* YOF(0001)–Na(110) interface: r2SCAN+rVV10 interlayer distance at the interface 2.38 Å